Calculated properties

Formula, Symmetry, Case, Method, Remark, Result
COOH adsorbed on a (0001) ruthenium surface already carrying 2.5 acetylacetonate groups per square nanometer, -, "1.59 nm² cell, acac: acetylacetonate", optB88-vdW//rev-vdW-DF2, the same calculation in rev-vdW-DF2 missed its lab check on clean surfaces, formation energy w.r.t. H2O(g) + CH4(g) + H2(g) 0.83 eV
an O vacancy near the interface of Al2O3 on As-terminated In0.5Ga0.5As(001), -, "5.2 Å into the amorphous Al2O3 from interface 1, the upper As-terminated (001) face of In0.5Ga0.5As against Al2O3, total charge 0, reaction: the O vacancy + H2 → 2 H on its cations", r2SCAN meta-GGA, one path at one site in one model; not checked against measurements, "initial-state energy on the reaction path, measured from the bare neutral site and isolated H2 0.53 eV; ΔETS vs. neutral site + H2(g) 0.94 eV; final-state energy on the reaction path, measured from the unreacted neutral site and isolated H2 -0.92 eV"
SiHI2* on N(CH3)2-precovered Si-terminated t-MoSi2(112) (4.0 N(CH3)2 per nm²), -, 1.24 nm² cell, rev-vdW-DF2, this method missed its lab check on clean surfaces; the surface itself rearranges; an adsorbed state may be short-lived, "E_ads − E_ads(clean surface), positive if weaker 1.21 eV"
scandium at the coincidence-lattice interface between the (110) face of Mo and the (0001) face of Ru, -, "one solute atom per 1.05 nm², matched at 15:16 surface cells, rotated by 24.7°, Ru strained by 3% and 0.9%", r2SCAN meta-GGA, "not checked against measurements; an idealized interface, with no sites tried inside the Ru", solute segregation energy to the free Mo fracture surface relative to a substitutional site in bulk Mo (negative if bound) -1.11 eV
amorphous In-Ga-O with In:Ga = 1:1, -, "O atom (neighbours Ga at 1.87 Å (which has 4 O), In at 2.00 Å (4 O), In at 2.25 Å (5 O); 2.16 Å from the defect) at an O vacancy (charge +2; the missing O was bonded to 3 In and 1 Ga; nearest metals In at 2.3 Å, Ga at 2.4 Å, In at 2.6 Å, In at 2.8 Å and In at 3.8 Å), 1 eV broadening, energy scale calibrated to ZnO's measured peak", r2SCAN with a full core hole, such values missed their lab check; a learned potential made the glass, O K-edge XANES onset energy at σ = 0.25 Mb 530.68 eV; center of gravity of the O K-edge absorption from 528 to 548 eV 538.29 eV; oxygen K-edge absorption peak energy (1st of 5 peaks) 531.0 eV; position of the 2nd of 5 oxygen K-edge absorption peaks 533.1 eV; O K-edge photoabsorption peak location (no. 3 of 5) 535.0 eV; energy position of peak 4 of 5 in the O K-edge X-ray absorption near-edge structure 539.6 eV
one Ta adatom on strained W(110) (εxx = εyy = +1.5%), -, -, GGA-PBEsol, the same calculation in r2SCAN+rVV10 missed its lab check on metal adatoms, atomic adsorption energy with respect to the isolated atom (negative means binding) -8.130 eV
aqueous-phase complex formation equilibrium [In(H2O)6]³⁺ + CN⁻ ⇄ [In(CN)(H2O)5]²⁺ + H2O, -, "ligand, in any protonation state: cyanide", r2SCAN-D4/SMD//B3LYP-D4 with no outer waters, the same calculation in ωB97M-V/SMD missed its lab check; the method's mean absolute error on like measurements is 10.1 log units, log10 of the stability constant at 25 °C 15.9
MgO, Fm-3m, "Ti on Mg's site next to a vacancy of Mg, charge -1, spin 1/2, about Cs symmetry, nucleus: O with 5 Mg at 2.11 to 2.16 Å and 1 Ti at 2.14 Å, 2.14 Å from the atom with the most spin", HSE06 hybrid DFT, -, ¹⁷O principal hyperfine coupling constant (smallest in magnitude) -0.18 MHz; ¹⁷O A-tensor eigenvalue of intermediate magnitude 1.61 MHz; ¹⁷O HFC principal value Aii (greatest in magnitude) 2.22 MHz; core contribution to the ¹⁷O Fermi contact term -0.34 MHz
an O vacancy near the interface of amorphous ZrO2 on amorphous Al2O3, -, 1.8 Å into the amorphous ZrO2 from interface 1, TASK, one site in one model; the glass itself may hold the carrier; a lower structure may be missing; the same calculation in HSE06 missed its lab check, +2/+1 trap level above the valence band edge of amorphous ZrO2 4.01 eV
4H-SiC, -, "phosphorus-scandium pair (P_C–Sc_Si), 4H polytype, charge 0, on the C site with 4 Si at 1.89 Å and the Si site with 4 C at 1.88 to 1.89 Å, atom: P with 3 Si at 2.14 Å and 1 Sc at 2.43 Å, part of the defect", HSE06 ΔSCF on r2SCAN geometries, "such values missed their lab check, which had only other elements", P 2p core-level shift with respect to P_Si in the +1 charge state -4.07 eV
amorphous oxide with a metal composition of In:Ga:Zn = 1:1:2, -, "Zn atom (bonded to 4 O; 3.76 Å from the defect) at an O vacancy (charge 0; the missing O was bonded to 2 In, 1 Ga and 1 Zn; nearest metals Ga at 1.6 Å, In at 1.9 Å, Zn at 2.3 Å, In at 2.7 Å and Ga at 3.0 Å)", r2SCAN meta-GGA, not checked against measurements; a learned potential made the glass; includes a lasting rearrangement of the glass; with the core hole its sign may differ, "Zn 1s binding energy shift in the initial-state approximation, relative to the Zn mean in the pristine film -0.03 eV; defect-induced initial-state shift in the Zn 1s binding energy of the same atom 0.00 eV"
MgF2(110), -, "ligand transfer F* + SiBr4 → Br* + SiFBr3, which hands Br to a top Mg atom (originally bonded to 5 F), 1.58 nm² cell", r2SCAN+rVV10, this method missed its lab check on barriers; a more strongly bound state lies off this path, overall barrier including desorption (largest rise from any state to a later one) 0.68 eV
reaction Al(iPr-amd)(CH3)2* → Al(iPr-amd)(CH3)* + CH3* on Al/Cu-terminated η2-CuAl(001) (axes b < c < a), -, "iPr-amd: N,N'-diisopropylacetamidinate", rev-vdW-DF2, this method puts whole depositions too far uphill, "energy change of the surface reaction, each species adsorbed on its own -0.97 eV"
"bare, unpassivated NiSi(010) (space group No. 62, Pnma setting, b shortest)", -, "C atom (bonded to 3 H and Si; one of 3 alike) of intact adsorbed SiMe3(OH), coverage 0.89 per nm²", RPBE ΔSCF on r2SCAN+rVV10 geometries, "its lab check passed, but had no case like this; the thin slab distorts; the surface is metastable, as it has a lower form; the hole is probably overscreened in this small cell", "C 1s core-level binding energy (CLBE, Fermi-level reference, aligned to one measured peak) 284.77 eV"
OH-terminated α-cristobalite SiO2(101) bearing 4.9 single Si–OH groups per square nanometer, -, "N atom (in C4H12NO3Si; bonded to 2 C and Si) of the adsorbed product of the step O-SiH2(NEt2)* + O3 → O-SiH2(NEtCHMe-OOOH)* (earlier: SiH2(NEt2)2 binds at O-H and loses NEt2 as HNEt2), coverage 0.61 per nm²", r2SCAN on r2SCAN+rVV10 geometries, the product may have lower forms, "ground-state Bader charge of N -1.55 e; Bader charge of N with the core hole (hole charge included) -1.33 e; screening electrons gained by the adsorbate with the core hole (Bader count, which overstates charge transfer) 0.09"
polar orthorhombic (Pca21) Hf0.5Zr0.5O2 with Ti on 12.5% of the cation sites, -, "clamped to the polar phase's (111) plane at 0% biaxial strain, in its own lowest orientation, one quasi-random Hf14Zr14Ti4O64 cell", r2SCAN+rVV10, not checked against measurements, shortest edge length of the pseudo-cubic unit cell 4.991 Å; intermediate-length cell edge in the pseudocubic setting 5.036 Å; largest pseudocubic lattice parameter 5.240 Å
"2×1-reconstructed Si(001) with rebonded SB steps, otherwise H-terminated", -, "reaction BCl3(g) → BCl2* + Cl* (dissociative adsorption) at the two atoms of the upper terrace's last dimer (bare Si and bare Si), 4.73 nm² cell", rev-vdW-DF2//r2SCAN+rVV10, r2SCAN+rVV10 missed its lab check on barriers; a bare dimer is flat rather than buckled in some state; a barrierless path may exist, "activation energy with respect to the adsorbed reactant -0.03 eV; ΔE‡ measured from the infinitely separated reactants -0.32 eV; barrier for the reverse reaction 1.86 eV; overall reaction barrier, maximum energy rise from any state to a subsequent state 0.00 eV"
(110) facet of CuCl, -, "reaction Cu* + Cl* + en(g) → Cu vacancy + CuCl(en)(g) (en = ethylenediamine) at a top Cu atom (originally bonded to 3 Cl), 1.60 nm² cell", r2SCAN+rVV10, "not checked against measurements; the whole slab distorted, so it may not be the real surface", ΔE_overall per atom removed 0.81 eV
Si in place of Ga at the 180° domain wall on (11-20) in wurtzite GaN, -, "the armchair inversion boundary, charge +1, one defect per 114 Å² of wall", r2SCAN+rVV10, -, minimum bond length at Si in the minimum-energy configuration at the domain wall 1.75 Å; net Bader charge of Si at its preferred position at the wall 3.15 e; shortest silicon bond in the energetically preferred domain 1.78 Å; QTAIM (Bader) net charge of Si in its favored domain 3.14 e
amorphous In-Ga-Zn oxide (In:Ga:Zn = 2:2:1), -, "O atom (bonded to 1 In, 1 Ga and 1 Zn; 2.93 Å from the defect) at interstitial H (charge +1; as a hydroxyl; nearest metals In at 2.7 Å, Zn at 2.9 Å, In at 3.0 Å, Zn at 3.0 Å and In at 3.0 Å)", r2SCAN meta-GGA, such values missed their lab check; a learned potential made the glass; includes a lasting rearrangement of the glass, ¹⁷O quadrupole coupling constant (C_Q) 5.23 MHz; asymmetry parameter η of the electric field gradient tensor 0.54
amorphous In-Ga-O with In:Ga = 1:2, -, "Ga atom (bonded to 6 O at 1.93 to 2.12 Å), defect-free, quenched sample 3", r2SCAN with semicore states, such values missed their lab check; a learned potential made the glass, ⁷¹Ga quadrupole coupling constant (C_Q) -14.5 MHz
added chlorine atom in amorphous Ti35Al15N50, -, "mean over cells, without zero-point energy", r2SCAN meta-GGA, "not checked against measurements; the glass itself settled at a site, which makes this unsure; a cell of the glass isn't fully settled; a most stable site has a host atom moved to another place, and a lower one may have been missed; a site's energy may be too low, if the glass itself settled; a learned potential made the glass", "solution energy E_sol at the lowest-energy site (per atom, referenced to Cl2 gas) -1.84 eV"
near-interface Ge dangling bond with two Si and one Ge back-bonds at SiO2 on strain-relaxed Si0.5Ge0.5(001), -, "1.4 Å into the Si0.5Ge0.5 from interface 1, total charge 0, reaction: Ge-Cl + H2O → Ge-OH + HCl", HISS, "one path at one site in one model; more than one step, with one saddle converged; not checked against measurements", transition state (TS) energy with the non-interacting neutral passivated defect and H2O gas molecule as the reference 1.08 eV
wurtzite GaN, P63mc, "As on N's site next to Mn on Ga's site, charge -1, spin 5/2, about C3v symmetry, nucleus: Ga with 4 N at 1.90 to 1.96 Å, 3.23 Å from the atom with the most spin, mean of 6 alike", r2SCAN on HSE06 geometries, -, ⁶⁹Ga quadrupole coupling constant -15.0 MHz; Voronoi atomic spin population ρ 0.011 electrons
RhAl, Pm-3m, In on Al's site, PBEsol on r2SCAN geometries, not checked against measurements, "In impurity formation energy, referenced to bulk In and bulk Al 1.89 eV"
Ir(111) (clean), -, "band of the bend of CH bonded to two C and Ir (mixed with the bend of CH bonded to two C and Pt; the 2nd highest in wavenumber of 6 such; one mode per cell) at the reacting site after the step Pt(MeCp)Me3 → Pt(MeCp)Me2* + Me*, 1.0 nm² cell", GGA-PBEsol, "not checked against measurements; other bonds also changed, which the equation doesn't show; the product may have lower forms", out-of-plane IR intensity per cell 0.2 km/mol
"Be-doped AlP (F-43m, 7.6×10²⁰ cm⁻³, 3.12% of Al sites substituted)", -, "periodic array of neutral dopants, at the undoped r2SCAN lattice, no spin-orbit coupling", LAK on r2SCAN geometries, not checked against measurements, number of mobile holes per impurity atom 1
"Ru/o-HfO2/Ru stack in short circuit ((111)-oriented Pca2_1 film, (0001)-oriented metal)", -, "10 cation planes thick, hcp Ru strained to fit the film, abrupt single-domain model, polarization counted from cubic fluorite", PBEsol on r2SCAN+rVV10 geometries, the same calculation in HSE06 missed its lab check, Φn (P pointing away from the interface) 1.79 eV; conduction-band offset from the electrode Fermi level (P toward the interface) 2.05 eV; EF − EV at the interface that the polarisation points away from 2.57 eV; p-type Schottky barrier with polarisation pointing towards the interface 2.31 eV
baddeleyite-type HfO2, -, "sulfur-zirconium pair (S_O–Zr_Hf), charge +1, spin 1/2, on the O site with 3 Hf at a mean 2.08 Å, about C1 symmetry, nucleus: O with 3 Hf at 2.16 to 2.27 Å and 1 Zr at 2.23 Å, 2.82 Å from the atom with the most spin", HSE06 hybrid DFT, this charge is never the stable one, isotropic ¹⁷O hyperfine constant A_iso -17.4 MHz; ¹⁷O anisotropic HFCC A_aniso (A∥ = A_iso + 2A_aniso) -7.64 MHz; ¹⁷O quadrupolar coupling constant CQ -0.53 MHz; ηQ 0.26; Voronoi atomic spin population ρ 0.050 electrons; local s-channel spin population (PAW-sphere projection) 0.002 electrons
amorphous Ga-Zn-O with Ga:Zn = 5:1, -, "O atom (bonded to 2 Ga and 1 Zn; 2.88 Å from the defect) at an O vacancy (charge 0; the missing O was bonded to 3 Ga; nearest metals Ga at 1.5 Å, Ga at 1.7 Å, Ga at 2.9 Å, Ga at 3.0 Å and Zn at 3.5 Å)", r2SCAN meta-GGA, not checked against measurements; a learned potential made the glass; with the core hole its sign may differ, "O 1s binding energy shift in the initial-state approximation, relative to the O mean in the pristine film -0.39 eV; defect-induced initial-state shift in the O 1s binding energy of the same atom 0.19 eV"
reaction Al(acac)Cl2* → AlCl2* + acac* on Al/Cu-terminated θ-CuAl2(101), -, acac: acetylacetonate, rev-vdW-DF2, DFT didn't follow the whole path, "Al-O bond length in the transition state (breaking bond) 1.84 Å; ν‡ (magnitude of the imaginary frequency, fixed slab) 38 cm-1; net atomic Bader charges summed over the adsorbate in the transition state -0.46 e; zero-point vibrational energy correction to the forward reaction barrier -0.01 eV"
diamond (C), -, "gold substitutional, charge -1, spin 1, about C3v symmetry, nucleus: Au with 6 C at 1.89 to 2.54 Å, part of the defect and with the most spin", r2SCAN on HSE06 geometries, -, Voronoi atomic spin population ρ 0.460 electrons